{"formula": "monoclinic Si(BO3)Cl", "sg": "No. 9", "case": "orbitals: B Cl O Si", "xc": "r2SCAN+rVV10", "share of O p at the top of a free layer's filled states [%]": 38, "share of Si s at the top of a free layer's filled states [%]": 0.0, "share of Si p at the top of a free layer's filled states [%]": 0.0, "share of B s at the bottom of a free layer's empty states [%]": 17, "share of B p at the bottom of a free layer's empty states [%]": 0.0, "share of Cl s at the bottom of a free layer's empty states [%]": 1}